crystal & case & theory & remark & computed first moment of the lowest in-gap impurity band above the VBM [eV] & computed E$_{IB}$,bottom − E$_{V}$ for the lowest impurity band in the gap [eV] & computed E$_{top}$ − E$_{VBM}$ of the lowest in-gap impurity band [eV] & filling of the lowest impurity band in the gap [%] & Ru character of the lowest in-gap impurity band [%] & ruthenium-neighbour weight of the lowest impurity band in the gap [%] \\
\hline
WS$_{2}$ (2H polytype, P63/mmc) containing 7.7×10²⁰ Ru atoms per cm³ on 4.17% of its W lattice sites & bulk layered host, neutral dopants in periodic supercell geometry, lattice held at undoped r2SCAN+rVV10 values, site sym. mm2, w/o SOC & LAK on r2SCAN+rVV10 geometries & not checked against measurements; another form is close in energy, and other methods may prefer it; the valence band edge is ill-defined & 0.24 & 0.18 & 0.29 & 100 & 21 & 12 \\